DFT results

Formula; Symmetry; System; Functional; Average volume per atom [Å3/atom]
MgNbSc2; Pmm2; at 8 GPa; MACE-MPA-0 (machine-learned potential); 19.6